Simulation summary

With r²SCAN, we obtain for C on Si's site with added H near the interface of nitrided SiO2 on the polar faces of 4H-SiC (4H-SiC (0001) Si-face/SiO₂ after nitridation, interface 1, 0.7 Å into the 4H-SiC) (remark: one site in one model; the passivant doesn't stay bonded at the defect; the same calculation in HSE06 missed its lab check) an ε(+1/0) − E_VBM, 4H-SiC of 1.14 eV and an ε(0/-1) − E_VBM, 4H-SiC of 2.08 eV.